Relaxed structures from a DFT study of interstitial O at the C core of the basal 90° Shockley partial in SiC (P63mc)

They can include metastable forms and reference structures, such as a clean host or a free molecule. Learned potentials proposed many of the starting structures, and made any amorphous part.

The defect in the dipole's cell (C448OSi448, charge +2), relaxed in r2SCAN:
897
Lattice="19.5527 -20.1928 -1.5565 17.7566 20.1928 1.5522 0 0 12.3107" pbc="T T T"
Si 8.976 -2.382 -0.165
C 8.893 -5.507 -0.055
C 17.571 -17.964 -0.02
Si 19.367 -17.337 -0.018
C 19.45 -15.446 -0.019
Si 15.94 -14.79 -0.016
Si 21.241 -14.819 -0.022
C 15.969 -12.904 -0.015
C 21.281 -12.918 -0.021
Si 14.207 -12.271 -0.013
Si 19.511 -12.284 -0.018
Si 24.852 -12.309 -0.027
C 14.205 -10.402 -0.011
C 19.52 -10.394 -0.014
C 24.865 -10.397 -0.019
Si 12.431 -9.79 -0.012
Si 17.743 -9.763 -0.012
Si 23.084 -9.756 -0.016
Si 28.433 -9.766 -0.019
C 12.415 -7.92 -0.014
C 17.722 -7.872 -0.008
C 23.077 -7.844 -0.011
C 28.442 -7.834 -0.012
Si 8.886 -7.353 -0.029
Si 14.173 -7.282 -0.008
Si 19.49 -7.241 -0.009
Si 24.858 -7.204 -0.011
Si 30.235 -7.214 -0.019
C 14.134 -5.407 -0.003
C 19.439 -5.35 -0.005
C 24.831 -5.287 -0.005
C 30.26 -5.291 -0.022
Si 10.648 -4.888 -0.009
Si 5.42 -4.794 -0.005
Si 15.877 -4.748 -0.002
Si 21.202 -4.709 -0.008
Si 32.082 -4.697 -0.013
Si 26.619 -4.631 0.026
C 10.656 -3.058 0.002
C 5.518 -2.882 0.02
C 15.779 -2.857 0.006
C 21.092 -2.811 -0.009
C 32.16 -2.786 -0.019
Si 13.991 -2.254 0.011
Si 3.802 -2.226 0.011
Si 19.268 -2.199 -0.002
Si 24.654 -2.131 0.011
Si 30.376 -2.123 -0.03
C 13.782 -0.367 0.035
C 4.032 -0.322 0.028
C 19.063 -0.313 0.003
C 35.999 -0.303 -0.009
C 26.569 -2.688 0.081
Si 11.977 0.224 0.084
Si 27.194 0.55 0.337
O 7.077 -0.076 0.797
Si 9.354 0.179 1.219
C 8.115 -3.047 1.401
Si 25.059 0.539 1.431
C 8.953 2.084 1.418
C 20.225 -17.977 1.522
Si 22.035 -17.357 1.522
C 22.115 -15.462 1.517
C 16.802 -15.431 1.521
Si 18.583 -14.803 1.519
Si 23.918 -14.847 1.508
C 13.325 -12.883 1.526
C 18.621 -12.91 1.52
C 23.951 -12.936 1.513
Si 16.856 -12.278 1.523
Si 22.177 -12.292 1.517
C 11.55 -10.412 1.529
C 16.86 -10.397 1.526
C 22.19 -10.392 1.522
C 27.539 -10.41 1.519
Si 9.774 -9.807 1.527
Si 15.085 -9.774 1.528
Si 20.408 -9.76 1.525
Si 25.761 -9.757 1.52
C 9.767 -7.945 1.517
C 15.065 -7.893 1.53
C 20.393 -7.86 1.529
C 25.763 -7.832 1.526
Si 11.533 -7.329 1.53
Si 16.825 -7.255 1.531
Si 22.167 -7.227 1.528
Si 27.549 -7.196 1.531
C 6.264 -5.453 1.53
C 11.516 -5.472 1.535
C 16.776 -5.371 1.536
C 22.121 -5.33 1.531
C 27.557 -5.271 1.543
Si 8.048 -4.888 1.475
Si 13.246 -4.788 1.536
Si 18.528 -4.726 1.534
Si 23.893 -4.682 1.532
Si 29.383 -4.667 1.53
C 2.896 -2.861 1.542
C 13.174 -2.899 1.549
C 18.418 -2.832 1.538
C 23.783 -2.782 1.534
C 29.451 -2.762 1.53
Si 11.401 -2.315 1.539
Si 16.612 -2.217 1.547
Si 21.942 -2.18 1.534
Si 33.113 -2.181 1.526
C 1.349 -0.313 1.541
C 21.706 -0.294 1.531
C 33.343 -0.283 1.505
Si 19.895 0.331 1.543
Si 35.159 0.341 1.523
Si 29.93 0.407 1.511
C 3.343 2.199 1.535
C 19.728 2.221 1.545
Si 10.741 2.747 1.519
Si 5.168 2.8 1.513
Si 16.151 2.821 1.55
Si 21.466 2.871 1.543
Si 31.86 2.902 1.538
C 5.244 4.7 1.522
C 10.683 4.654 1.53
C 16.067 4.711 1.545
C 21.397 4.751 1.546
C 31.919 4.781 1.539
Si 7.055 5.304 1.504
Si 12.465 5.311 1.54
Si 17.835 5.356 1.545
Si 28.426 5.464 1.546
C 7.076 7.228 1.522
C 12.442 7.224 1.541
C 17.798 7.251 1.545
C 23.119 7.284 1.548
C 28.426 7.322 1.543
Si 10.653 7.849 1.536
Si 16.011 7.869 1.544
Si 21.34 7.891 1.546
Si 26.651 7.92 1.549
C 10.658 9.77 1.54
C 16.007 9.765 1.544
C 21.33 9.767 1.545
C 26.644 9.776 1.541
Si 14.229 10.4 1.543
Si 19.559 10.4 1.545
Si 24.867 10.386 1.544
C 14.252 12.309 1.546
C 19.575 12.292 1.546
C 24.867 12.252 1.541
Si 16.042 12.929 1.546
Si 21.352 12.906 1.546
C 16.096 14.826 1.548
C 21.398 14.793 1.548
Si 17.894 15.451 1.55
Si 16.255 17.993 1.55
Si 6.412 -2.428 1.616
Si 27.656 -2.113 1.593
C 11.142 -0.428 1.601
C 16.396 -0.331 1.564
Si 3.163 0.313 1.555
Si 14.567 0.282 1.59
C 14.382 2.176 1.555
C 30.082 2.29 1.552
C 24.918 2.38 1.552
Si 26.664 3.002 1.594
C 26.666 4.846 1.57
Si 23.144 5.409 1.551
C 18.005 17.351 1.554
C 28.152 -0.245 1.698
C 6.94 -0.655 2.083
C 8.399 -0.608 2.658
Si 24.854 -12.31 3.049
C 8.89 -5.49 3.039
Si 8.873 -2.408 2.965
Si 24.684 -2.131 3.044
C 30.781 -0.253 3.016
C 24.412 -0.243 3.005
C 6.069 2.129 3.038
Si 7.948 2.71 2.971
C 7.953 4.636 3.024
C 17.566 -17.963 3.057
Si 19.362 -17.335 3.057
C 19.447 -15.445 3.057
Si 15.949 -14.778 3.061
Si 21.238 -14.817 3.053
C 15.975 -12.897 3.063
C 21.279 -12.916 3.055
Si 14.209 -12.274 3.066
Si 19.51 -12.284 3.06
C 14.207 -10.405 3.067
C 19.519 -10.393 3.064
C 24.867 -10.397 3.058
Si 12.433 -9.795 3.067
Si 17.742 -9.764 3.066
Si 23.084 -9.756 3.061
Si 28.433 -9.765 3.061
C 12.421 -7.93 3.066
C 17.721 -7.873 3.07
C 23.077 -7.844 3.066
C 28.442 -7.833 3.07
Si 8.887 -7.346 3.056
Si 14.175 -7.284 3.068
Si 19.489 -7.241 3.069
Si 24.859 -7.204 3.065
Si 30.235 -7.214 3.073
C 14.137 -5.408 3.071
C 19.438 -5.351 3.073
C 24.833 -5.29 3.067
C 30.262 -5.291 3.081
Si 10.637 -4.852 3.065
Si 5.409 -4.84 3.089
Si 15.877 -4.747 3.076
Si 21.201 -4.71 3.071
Si 32.087 -4.703 3.072
Si 26.621 -4.633 3.071
C 5.491 -2.975 3.123
C 10.619 -2.972 3.081
C 15.776 -2.854 3.084
C 21.088 -2.814 3.073
C 32.175 -2.8 3.076
C 26.574 -2.691 3.07
Si 3.794 -2.254 3.087
Si 13.982 -2.25 3.094
Si 19.266 -2.201 3.078
Si 30.402 -2.129 3.068
C 3.996 -0.353 3.095
C 13.699 -0.369 3.148
C 19.059 -0.315 3.078
C 35.996 -0.302 3.068
Si 0.505 0.325 3.083
Si 17.249 0.312 3.091
Si 22.546 0.365 3.053
Si 32.556 0.372 3.053
C 11.658 2.114 3.092
C 17.073 2.204 3.086
C 22.357 2.248 3.082
C 32.702 2.258 3.073
C 27.526 2.373 3.141
Si 13.449 2.778 3.094
Si 18.824 2.846 3.082
Si 24.068 2.937 3.102
Si 34.484 2.877 3.07
Si 29.279 3.003 3.085
C 13.375 4.678 3.082
C 18.742 4.731 3.083
C 24.032 4.801 3.099
C 29.298 4.848 3.08
Si 9.758 5.275 3.064
Si 15.154 5.333 3.084
Si 20.498 5.377 3.084
Si 31.07 5.44 3.078
Si 25.781 5.451 3.104
C 9.757 7.206 3.074
C 15.121 7.238 3.083
C 20.464 7.263 3.084
C 25.77 7.311 3.091
Si 7.977 7.86 3.065
Si 13.332 7.857 3.081
Si 18.682 7.88 3.083
Si 23.993 7.907 3.087
Si 29.311 7.923 3.082
C 13.332 9.766 3.082
C 18.673 9.766 3.083
C 23.984 9.77 3.083
Si 11.553 10.414 3.079
Si 16.899 10.399 3.083
Si 22.211 10.393 3.084
C 11.569 12.341 3.083
C 16.92 12.299 3.084
C 22.219 12.273 3.084
Si 13.367 12.946 3.083
Si 18.702 12.92 3.085
Si 23.993 12.87 3.08
C 18.757 14.812 3.087
C 13.411 14.851 3.084
Si 20.545 15.432 3.088
Si 15.223 15.464 3.086
C 15.324 17.367 3.086
Si 18.915 17.982 3.093
Si 11.81 0.211 3.194
Si 5.787 0.252 3.224
Si 27.853 0.572 3.415
Si 8.386 0.197 4.376
C 8.071 -3.027 4.532
Si 29.99 0.543 4.497
C 8.799 2.076 4.514
C 20.22 -17.975 4.593
Si 22.03 -17.352 4.591
C 22.112 -15.458 4.588
C 16.8 -15.433 4.599
Si 18.581 -14.804 4.597
Si 23.914 -14.84 4.579
C 13.323 -12.889 4.605
C 18.62 -12.91 4.599
C 23.949 -12.931 4.586
Si 16.856 -12.277 4.603
Si 22.176 -12.29 4.593
C 11.551 -10.413 4.606
C 16.859 -10.396 4.605
C 22.19 -10.39 4.599
C 27.539 -10.41 4.595
Si 9.775 -9.81 4.604
Si 15.085 -9.773 4.606
Si 20.408 -9.758 4.602
Si 25.761 -9.755 4.597
C 9.77 -7.951 4.594
C 15.064 -7.891 4.609
C 20.394 -7.858 4.607
C 25.761 -7.83 4.604
Si 11.534 -7.33 4.6
Si 16.825 -7.255 4.609
Si 22.17 -7.224 4.605
Si 27.544 -7.187 4.609
C 6.263 -5.476 4.615
C 11.518 -5.471 4.599
C 16.775 -5.371 4.613
C 22.128 -5.324 4.608
C 27.535 -5.247 4.621
Si 8.029 -4.883 4.578
Si 13.256 -4.802 4.614
Si 18.528 -4.727 4.612
Si 23.904 -4.675 4.606
Si 29.339 -4.619 4.607
C 2.888 -2.865 4.622
C 13.197 -2.922 4.628
C 18.417 -2.833 4.616
C 23.817 -2.766 4.601
C 29.335 -2.636 4.603
Si 11.431 -2.376 4.649
Si 6.39 -2.312 4.641
Si 16.614 -2.218 4.622
Si 21.954 -2.178 4.606
Si 33.124 -2.181 4.605
C 1.356 -0.316 4.629
C 16.411 -0.332 4.629
C 21.711 -0.294 4.589
C 33.347 -0.284 4.6
Si 14.596 0.285 4.647
Si 19.894 0.331 4.61
Si 35.156 0.341 4.607
Si 25.114 0.398 4.591
C 3.362 2.19 4.616
C 14.399 2.178 4.628
C 19.724 2.221 4.62
C 24.959 2.287 4.629
C 30.132 2.384 4.618
Si 10.686 2.682 4.605
Si 5.2 2.788 4.608
Si 16.16 2.824 4.624
Si 21.461 2.871 4.619
Si 31.892 2.942 4.615
C 10.654 4.618 4.611
C 5.252 4.69 4.6
C 16.072 4.713 4.622
C 21.395 4.752 4.623
C 26.663 4.834 4.645
C 31.936 4.807 4.615
Si 7.064 5.294 4.581
Si 12.451 5.293 4.618
Si 17.838 5.358 4.622
Si 23.138 5.42 4.627
Si 28.426 5.453 4.629
C 7.078 7.222 4.599
C 12.435 7.214 4.618
C 17.8 7.252 4.622
C 23.116 7.29 4.626
C 28.426 7.315 4.623
Si 10.652 7.851 4.613
Si 16.013 7.87 4.621
Si 21.338 7.893 4.624
Si 26.652 7.918 4.627
C 10.658 9.771 4.617
C 16.008 9.765 4.621
C 21.328 9.767 4.622
C 26.645 9.773 4.62
Si 14.23 10.402 4.62
Si 19.556 10.396 4.623
Si 24.869 10.385 4.621
C 14.252 12.311 4.622
C 19.57 12.286 4.624
C 24.869 12.252 4.619
Si 16.042 12.929 4.623
Si 21.345 12.894 4.624
C 16.095 14.826 4.624
C 21.386 14.774 4.627
Si 17.894 15.451 4.626
C 18.002 17.352 4.629
Si 16.252 17.993 4.626
Si 27.39 -2.084 4.661
C 6.613 -0.409 4.739
Si 3.182 0.299 4.653
Si 26.664 2.983 4.667
C 26.896 -0.238 4.764
C 11.032 -0.546 4.859
C 9.505 -0.564 5.585
Si 8.986 -2.395 6.005
C 17.568 -17.964 6.133
Si 19.363 -17.336 6.132
C 19.448 -15.445 6.134
Si 15.94 -14.79 6.139
Si 21.238 -14.815 6.129
C 15.969 -12.904 6.141
C 21.28 -12.915 6.132
Si 14.207 -12.272 6.143
Si 19.51 -12.283 6.137
Si 24.851 -12.303 6.125
C 14.206 -10.403 6.144
C 19.52 -10.393 6.141
C 24.865 -10.393 6.135
Si 12.431 -9.791 6.146
Si 17.742 -9.763 6.143
Si 23.083 -9.754 6.138
Si 28.433 -9.765 6.136
C 12.416 -7.922 6.146
C 17.722 -7.872 6.147
C 23.076 -7.842 6.144
C 28.442 -7.833 6.143
Si 8.887 -7.359 6.132
Si 14.174 -7.283 6.15
Si 19.49 -7.24 6.146
Si 24.858 -7.203 6.144
Si 30.235 -7.214 6.137
C 8.897 -5.514 6.111
C 19.439 -5.349 6.15
C 30.26 -5.291 6.133
Si 5.41 -4.819 6.147
Si 21.202 -4.709 6.147
Si 32.082 -4.697 6.142
C 21.092 -2.811 6.146
C 32.16 -2.787 6.136
Si 30.375 -2.123 6.125
C 24.271 -0.26 6.108
C 35.994 -0.303 6.142
C 30.64 -0.225 6.08
Si 22.496 0.361 6.138
Si 32.504 0.376 6.123
C 11.692 2.118 6.149
Si 7.954 2.726 6.091
Si 34.48 2.874 6.15
C 7.955 4.647 6.122
Si 9.759 5.282 6.144
Si 7.977 7.862 6.142
C 14.136 -5.408 6.156
C 24.831 -5.287 6.15
Si 10.652 -4.895 6.15
Si 15.879 -4.749 6.155
Si 26.619 -4.631 6.181
C 10.664 -3.066 6.167
C 5.488 -2.934 6.154
C 15.784 -2.858 6.164
C 26.569 -2.688 6.236
Si 13.998 -2.256 6.171
Si 3.79 -2.239 6.166
Si 19.268 -2.199 6.153
Si 24.654 -2.131 6.167
C 13.795 -0.368 6.193
C 4.048 -0.344 6.214
C 19.063 -0.313 6.157
Si 12 0.224 6.242
Si 0.49 0.327 6.153
Si 17.242 0.312 6.171
C 6.093 2.147 6.164
C 17.07 2.204 6.166
C 22.351 2.248 6.155
C 32.693 2.257 6.15
C 27.515 2.356 6.217
Si 13.466 2.792 6.158
Si 18.823 2.843 6.162
Si 24.065 2.94 6.152
Si 29.271 2.959 6.173
C 13.382 4.687 6.158
C 18.742 4.729 6.162
C 24.03 4.802 6.16
C 29.293 4.821 6.166
Si 15.159 5.338 6.159
Si 20.498 5.376 6.162
Si 25.781 5.449 6.178
Si 31.065 5.431 6.157
C 9.758 7.21 6.151
C 15.124 7.24 6.159
C 20.464 7.262 6.162
C 25.77 7.309 6.168
Si 13.334 7.857 6.156
Si 18.681 7.879 6.162
Si 23.993 7.906 6.165
Si 29.312 7.923 6.16
C 13.334 9.764 6.157
C 18.672 9.765 6.162
C 23.984 9.769 6.161
Si 11.556 10.41 6.157
Si 16.898 10.398 6.161
Si 22.211 10.39 6.162
C 11.574 12.33 6.161
C 16.918 12.298 6.162
C 22.218 12.267 6.162
Si 13.37 12.944 6.162
Si 18.7 12.918 6.163
Si 23.994 12.857 6.163
C 13.416 14.848 6.165
C 18.752 14.81 6.165
Si 20.54 15.428 6.167
Si 15.225 15.463 6.164
C 15.329 17.365 6.165
Si 18.912 17.98 6.171
Si 5.936 0.247 6.285
Si 27.194 0.55 6.493
Si 9.428 0.201 7.379
C 8.072 -3.037 7.539
Si 8.032 -4.883 7.628
Si 25.059 0.539 7.586
C 8.969 2.097 7.57
C 20.217 -17.976 7.673
Si 22.024 -17.349 7.665
C 22.11 -15.455 7.667
C 16.802 -15.431 7.677
Si 18.583 -14.803 7.674
Si 23.909 -14.826 7.652
C 13.325 -12.884 7.682
C 18.621 -12.91 7.676
C 23.947 -12.923 7.663
Si 16.857 -12.278 7.678
Si 22.174 -12.287 7.671
C 11.55 -10.412 7.685
C 16.86 -10.397 7.681
C 22.188 -10.388 7.677
C 27.539 -10.408 7.674
Si 9.774 -9.807 7.685
Si 15.086 -9.775 7.684
Si 20.407 -9.758 7.68
Si 25.76 -9.756 7.675
C 9.768 -7.946 7.678
C 15.066 -7.894 7.686
C 20.392 -7.859 7.685
C 25.762 -7.832 7.682
Si 11.533 -7.327 7.69
Si 16.826 -7.256 7.687
Si 22.167 -7.227 7.684
Si 27.549 -7.196 7.686
C 6.258 -5.459 7.683
C 11.515 -5.469 7.698
C 16.777 -5.371 7.692
C 22.121 -5.329 7.687
C 27.557 -5.271 7.698
Si 13.247 -4.789 7.694
Si 18.529 -4.726 7.69
Si 23.893 -4.682 7.687
Si 29.383 -4.667 7.686
C 2.882 -2.87 7.694
C 13.177 -2.899 7.709
C 18.42 -2.832 7.694
C 23.783 -2.782 7.689
C 29.451 -2.762 7.685
Si 6.376 -2.358 7.687
Si 11.406 -2.313 7.699
Si 16.616 -2.217 7.704
Si 21.942 -2.18 7.689
Si 33.112 -2.181 7.681
Si 27.656 -2.113 7.749
C 1.325 -0.314 7.69
C 16.402 -0.331 7.721
C 21.705 -0.294 7.687
C 33.341 -0.284 7.659
Si 3.13 0.31 7.695
Si 14.575 0.285 7.748
Si 19.895 0.331 7.698
Si 35.156 0.341 7.676
Si 29.93 0.406 7.666
C 3.338 2.203 7.683
C 14.385 2.177 7.712
C 19.728 2.221 7.7
C 30.083 2.289 7.707
C 24.918 2.38 7.707
Si 5.17 2.818 7.667
Si 10.754 2.757 7.675
Si 16.154 2.822 7.705
Si 21.466 2.871 7.698
Si 31.86 2.902 7.694
Si 26.664 3.002 7.749
C 5.239 4.714 7.671
C 10.687 4.66 7.686
C 16.069 4.712 7.7
C 21.397 4.751 7.702
C 26.666 4.846 7.725
C 31.919 4.78 7.695
Si 7.053 5.314 7.655
Si 12.469 5.314 7.696
Si 17.836 5.357 7.7
Si 23.144 5.409 7.707
Si 28.427 5.463 7.701
C 7.074 7.235 7.677
C 12.443 7.226 7.696
C 17.799 7.251 7.7
C 23.119 7.283 7.704
C 28.426 7.321 7.698
Si 10.654 7.851 7.691
Si 16.012 7.869 7.699
Si 21.34 7.89 7.702
Si 26.651 7.919 7.705
C 10.658 9.771 7.695
C 16.007 9.765 7.7
C 21.329 9.765 7.701
C 26.645 9.774 7.698
Si 14.229 10.399 7.699
Si 19.557 10.396 7.701
Si 24.868 10.382 7.701
C 24.869 12.245 7.7
C 14.251 12.309 7.701
C 19.572 12.287 7.701
Si 16.041 12.927 7.702
Si 21.348 12.897 7.701
C 16.094 14.825 7.703
C 21.389 14.779 7.703
Si 17.891 15.449 7.704
C 17.998 17.348 7.706
Si 16.251 17.992 7.703
C 11.175 -0.422 7.771
C 6.758 -0.521 7.868
C 28.153 -0.245 7.854
C 8.281 -0.528 8.618
Si 8.811 -2.356 9.074
Si 7.935 2.725 9.116
C 17.567 -17.963 9.214
Si 19.362 -17.336 9.213
C 19.448 -15.445 9.213
Si 15.95 -14.778 9.217
Si 21.238 -14.815 9.208
C 15.975 -12.897 9.219
C 21.28 -12.915 9.211
Si 14.209 -12.274 9.222
Si 19.51 -12.284 9.216
Si 24.853 -12.308 9.205
C 14.208 -10.405 9.223
C 19.52 -10.393 9.219
C 24.866 -10.396 9.214
Si 12.434 -9.794 9.223
Si 17.742 -9.764 9.222
Si 23.084 -9.755 9.217
Si 28.433 -9.765 9.216
C 12.422 -7.929 9.222
C 17.722 -7.873 9.225
C 23.077 -7.843 9.221
C 28.442 -7.833 9.226
Si 8.885 -7.338 9.211
Si 14.176 -7.283 9.224
Si 19.49 -7.241 9.225
Si 24.858 -7.204 9.221
Si 30.235 -7.214 9.229
C 8.88 -5.479 9.191
C 14.138 -5.408 9.228
C 19.439 -5.351 9.229
C 24.833 -5.29 9.223
C 30.262 -5.291 9.237
Si 5.409 -4.813 9.228
Si 10.621 -4.832 9.216
Si 15.877 -4.746 9.232
Si 21.201 -4.71 9.227
Si 32.087 -4.703 9.228
Si 26.621 -4.633 9.226
C 5.49 -2.936 9.235
C 10.577 -2.939 9.224
C 15.777 -2.853 9.24
C 21.088 -2.814 9.229
C 32.175 -2.8 9.232
C 26.574 -2.691 9.226
Si 3.781 -2.243 9.227
Si 19.268 -2.201 9.234
Si 24.684 -2.131 9.199
Si 30.403 -2.129 9.224
C 3.947 -0.341 9.228
C 19.06 -0.315 9.234
C 30.782 -0.253 9.172
C 35.987 -0.302 9.223
C 24.412 -0.243 9.16
Si 0.49 0.326 9.232
Si 5.74 0.261 9.196
Si 17.251 0.313 9.249
Si 22.546 0.365 9.209
Si 32.557 0.372 9.21
C 11.663 2.119 9.248
C 6.048 2.154 9.18
C 17.074 2.205 9.242
C 22.357 2.248 9.238
C 32.702 2.257 9.229
Si 18.824 2.846 9.238
Si 34.485 2.877 9.226
Si 29.279 3.003 9.241
C 7.949 4.647 9.174
C 13.377 4.68 9.238
C 18.742 4.731 9.239
C 29.298 4.848 9.236
Si 9.756 5.279 9.219
Si 15.155 5.335 9.24
Si 20.498 5.377 9.24
Si 31.071 5.44 9.234
C 9.756 7.208 9.228
C 15.122 7.238 9.239
C 20.464 7.263 9.24
C 25.77 7.311 9.246
Si 7.977 7.863 9.22
Si 13.332 7.858 9.237
Si 18.682 7.88 9.239
Si 23.993 7.907 9.243
Si 29.311 7.922 9.238
C 13.332 9.766 9.238
C 18.672 9.766 9.239
C 23.984 9.77 9.24
Si 11.553 10.414 9.235
Si 16.898 10.398 9.239
Si 22.211 10.392 9.24
C 11.569 12.342 9.238
C 16.919 12.298 9.24
C 22.217 12.27 9.24
Si 13.367 12.946 9.239
Si 18.7 12.918 9.24
Si 23.992 12.867 9.237
C 18.752 14.809 9.242
C 13.41 14.851 9.24
Si 20.538 15.427 9.242
Si 15.222 15.464 9.241
C 15.322 17.367 9.241
Si 18.906 17.98 9.244
Si 13.985 -2.248 9.251
C 13.71 -0.366 9.306
C 27.526 2.373 9.296
Si 13.453 2.782 9.251
Si 24.067 2.937 9.258
C 24.032 4.801 9.255
Si 25.781 5.451 9.26
Si 11.83 0.218 9.361
Si 27.853 0.572 9.57
Si 8.323 0.213 10.434
Si 22.029 -17.351 10.748
C 22.114 -15.459 10.746
Si 23.915 -14.839 10.738
C 23.95 -12.932 10.745
C 9.769 -7.947 10.746
C 11.511 -5.46 10.747
Si 8.021 -4.858 10.724
C 8.051 -2.992 10.669
C 6.538 -0.38 10.685
C 21.712 -0.294 10.745
Si 25.114 0.398 10.746
Si 29.991 0.543 10.653
C 8.78 2.08 10.651
Si 5.168 2.841 10.72
C 5.24 4.725 10.739
Si 7.06 5.302 10.733
C 20.221 -17.975 10.751
C 16.801 -15.433 10.755
Si 18.583 -14.805 10.754
C 13.322 -12.889 10.761
C 18.621 -12.911 10.755
Si 16.857 -12.278 10.758
Si 22.177 -12.291 10.75
C 11.55 -10.412 10.761
C 16.86 -10.397 10.761
C 22.19 -10.391 10.755
C 27.538 -10.41 10.752
Si 9.774 -9.807 10.758
Si 15.086 -9.773 10.762
Si 20.409 -9.759 10.758
Si 25.76 -9.756 10.754
C 15.065 -7.891 10.764
C 20.394 -7.858 10.762
C 25.761 -7.831 10.76
Si 11.531 -7.322 10.751
Si 16.826 -7.255 10.764
Si 22.17 -7.224 10.761
Si 27.544 -7.188 10.765
C 6.257 -5.451 10.765
C 16.776 -5.371 10.769
C 22.128 -5.324 10.764
C 27.535 -5.248 10.776
Si 13.251 -4.798 10.766
Si 18.528 -4.726 10.768
Si 23.904 -4.675 10.762
Si 29.339 -4.619 10.763
C 2.897 -2.856 10.779
C 13.185 -2.919 10.777
C 18.418 -2.833 10.772
C 23.817 -2.766 10.756
C 29.335 -2.636 10.759
Si 11.417 -2.364 10.793
Si 6.37 -2.273 10.76
Si 16.615 -2.217 10.779
Si 21.954 -2.179 10.762
Si 33.125 -2.181 10.762
Si 27.39 -2.084 10.817
C 1.339 -0.313 10.779
C 16.413 -0.331 10.787
C 33.347 -0.284 10.757
Si 3.147 0.314 10.777
Si 14.598 0.286 10.806
Si 19.894 0.331 10.766
Si 35.157 0.341 10.766
C 3.344 2.204 10.758
C 14.399 2.18 10.785
C 19.724 2.221 10.776
C 24.959 2.287 10.785
C 30.133 2.384 10.774
Si 10.677 2.681 10.757
Si 16.16 2.825 10.781
Si 21.461 2.871 10.775
Si 31.893 2.942 10.771
Si 26.664 2.983 10.823
C 10.65 4.617 10.765
C 16.072 4.714 10.778
C 21.395 4.752 10.778
C 26.663 4.834 10.801
C 31.937 4.807 10.771
Si 12.449 5.293 10.773
Si 17.838 5.358 10.778
Si 23.138 5.42 10.783
Si 28.426 5.453 10.784
C 7.078 7.227 10.754
C 12.434 7.214 10.773
C 17.8 7.252 10.778
C 23.116 7.29 10.782
C 28.426 7.315 10.778
Si 10.651 7.851 10.769
Si 16.013 7.87 10.777
Si 21.338 7.893 10.78
Si 26.651 7.918 10.782
C 10.657 9.771 10.772
C 16.007 9.766 10.777
C 21.328 9.769 10.779
C 26.643 9.774 10.775
Si 14.23 10.402 10.776
Si 19.557 10.398 10.778
Si 24.869 10.388 10.778
C 14.251 12.311 10.777
C 19.572 12.289 10.779
C 24.868 12.257 10.776
Si 16.041 12.929 10.779
Si 21.347 12.901 10.779
C 16.095 14.826 10.78
C 21.388 14.782 10.78
Si 17.893 15.451 10.782
C 18.001 17.352 10.785
Si 16.25 17.993 10.782
C 26.897 -0.237 10.92
C 11.019 -0.536 10.997
C 9.477 -0.552 11.667
Si 5.807 0.368 12.138
C 30.641 -0.225 12.236
Si 7.935 2.72 12.234
C 24.271 -0.26 12.264
Si 0.496 0.328 12.315
Si 17.242 0.312 12.328
Si 22.497 0.361 12.293
Si 32.505 0.376 12.28
C 11.682 2.118 12.303
C 6.036 2.214 12.256
C 17.071 2.204 12.322
C 22.351 2.248 12.311
C 32.694 2.257 12.307
Si 13.46 2.791 12.313
Si 18.823 2.844 12.318
Si 24.065 2.94 12.307
Si 34.482 2.874 12.307
Si 29.271 2.96 12.329
C 7.951 4.644 12.274
C 13.38 4.686 12.313
C 18.742 4.729 12.317
C 24.03 4.802 12.316
C 29.293 4.822 12.321
Si 9.755 5.279 12.299
Si 15.157 5.337 12.314
Si 20.498 5.376 12.318
Si 25.781 5.449 12.333
Si 31.064 5.431 12.312
C 9.757 7.209 12.306
C 15.123 7.239 12.315
C 20.464 7.263 12.318
C 25.77 7.31 12.323
Si 7.977 7.861 12.298
Si 13.332 7.856 12.312
Si 18.682 7.88 12.317
Si 23.993 7.908 12.32
Si 29.311 7.923 12.315
C 13.334 9.764 12.313
C 18.673 9.767 12.318
C 23.984 9.771 12.316
Si 11.555 10.409 12.312
Si 16.899 10.399 12.317
Si 22.211 10.394 12.317
C 11.575 12.33 12.316
C 16.92 12.3 12.318
C 22.219 12.274 12.317
Si 13.37 12.944 12.318
Si 18.702 12.921 12.318
Si 23.992 12.873 12.316
C 13.417 14.848 12.321
C 18.756 14.814 12.32
Si 20.544 15.436 12.321
Si 15.226 15.463 12.32
C 15.331 17.365 12.322
Si 18.914 17.981 12.326
C 27.515 2.356 12.372
